Computed values

According to DFT (LDA), Cd3MgTe4(11-20) surface (space group R3m, #160) (6.9 Å thick layer) (remark: doubtful: it includes the strain energy of another functional's geometry) has a specific surface energy of 0.44 J m-2.